Calculated properties

When an Al atom (in C2H6Al; bonded to 2 C, and to 2 O of the surface) of the adsorbed product of the step O-H* + AlMe3 → O-AlMe2* + CH4 on hydroxylated (0001) surface of α-Al<sub>2</sub>O<sub>3</sub> with a bridging OH density of 15.3 nm⁻² (coverage 0.73 per nm²) is calculated with r²SCAN on r²SCAN+rVV10 geometries (remark: the product may have lower forms), the Bader charge on Al in the ground state is 2.38 e, the net Bader charge of the core-ionized aluminum atom, core-hole charge included is 2.57 e and the number of electrons gained by the adsorbate on core-hole formation from Bader analysis, which overestimates the charge transfer is 0.27.
When an Al atom (bonded to 2 C and Cl, and to N of the surface) of intact adsorbed AlMe2Cl on clean AlN(10-10) (coverage 1.08 per nm²) is calculated with r²SCAN on r²SCAN+rVV10 geometries (remark: at best metastable, as a reacted form is lower), the Bader charge on Al in the ground state is 2.32 e, the net Bader charge of the core-ionized aluminum atom, core-hole charge included is 2.32 e and the number of electrons gained by the adsorbate on core-hole formation from Bader analysis, which overestimates the charge transfer is 0.36.